When SnS2 [I-42d] is calculated with PBE0@PBE, the calculated band gap is 3.26 eV. When SnS2 (P-3m1) is measured, the band gap is 2.31 eV.
When Nb1 O5 Ta1 [#31] is calculated with HSE06 hybrid DFT, the calculated band gap is 3.46 eV.
We ran PBE0 on I1 In1 [#216] and found that its calculated band gap is 3.31 eV.
We ran HSE06@PBE on Mo1 O6 Tl2 [#162] (constrained to the In2MoO6 lattice) and found that its calculated band gap is 2.92 eV.